formula  space group  case  theory  remark  result
copper  Fm-3m, #225  dissolved W  PBEsol on r2SCAN geometries  the same calculation in r2SCAN missed its lab check on differences between solutes  equilibrium activation enthalpy of vacancy-assisted diffusion, with its most stable site as the zero of energy 2.33 eV
trimethyl(pyrrolidino)silane adsorbed on amorphous HfO2 with 6.7 OH per nm²  -  molecular adsorbate, areal density 0.84 nm⁻²  HSE06-D3//r2SCAN+rVV10  not checked against measurements; one small patch, and a learned potential made the glass  adsorption energy E_ads (negative = exothermic) -1.42 eV